DFT results

According to PBEsol, a Bi substitutional on Cd (Bi_Cd) in pyrochlore Cd2Ta2O7 (substituted fraction x = 1/8) (remark: doubtful) has a ΔE_sub of 0.39 eV.